Calculated properties

Q: What does TPSSh give for AlScBi$_{2}$O$_{6}$ in R-3, No. 148?
A: The calculated band gap is 3.47 eV.

Q: What does hybrid DFT (HSE06) give for AlZn$_{2}$Y in R-3m, No. 166 (at the lattice parameters of YPd$_{2}$Al)?
A: The calculated band gap is 0.00 eV.

Task: estimate the WC result for Ag$_{2}$Ca$_{3}$ in P-3m1, No. 164.
Answer: calculated band gap 0.00 eV

Q: What does GW (G₀W₀@HSE06) give for AuAgRbKCs$_{2}$P$_{2}$ in P1, No. 1?
A: The calculated band gap is 1.98 eV.

Task: estimate the hybrid DFT (HSE06) result for Li3MoSe3F3 in R3.
Answer: calculated band gap 0.43 eV

Q: What does DFT (PBEsol) give for Al4NPBi2 in Pm?
A: The calculated band gap is 0.00 eV.

Q: What does BEEF-vdW give for MgVAsO2F8 in Cm (on the lattice of MgNbVO2F8)?
A: The calculated band gap is 1.90 eV.

Task: estimate the hybrid DFT (HSE06) result for Sc$_{2}$Sr$_{3}$O$_{5}$S in P4/mmm, No. 123.
Answer: calculated band gap 4.69 eV

Task: estimate the hybrid DFT (HSE06) result for Ag2SnPbBr6 in Cm (+2% biaxial strain in the (001) plane).
Answer: calculated band gap 3.61 eV

Q: What does hybrid DFT (HSE06) give for SnGaYLa in Amm2, No. 38?
A: The calculated band gap is 0.00 eV.

Q: What does hybrid DFT (HSE06) give for VMoTe$_{4}$ in P-6m2, No. 187?
A: The calculated band gap is 0.55 eV.

Q: What does HSE12 give for RhYTe in F-43m, No. 216?
A: The calculated band gap is 1.07 eV.

In the lab, HgO (montroydite, Pnma) shows a band gap of 1.9 eV.
Task: estimate the B3PW91 result for hexagonal HgO.
Answer: calculated band gap 3.00 eV

Q: What does r2SCAN-L give for Sc$_{4}$PAsBi$_{2}$ in P2/m, No. 10 (applied [010]–[001] shear of +5.4%)?
A: The calculated band gap is 0.00 eV.

Q: What does HSEsol give for In$_{2}$SrH$_{2}$ in P-3m1, No. 164?
A: The calculated band gap is 0.00 eV.

Task: estimate the hybrid DFT (HSE06) result for PbBe$_{2}$SiP$_{4}$ in I-4, No. 82 (at the lattice parameters of Be$_{2}$GeSiP$_{4}$).
Answer: calculated band gap 0.46 eV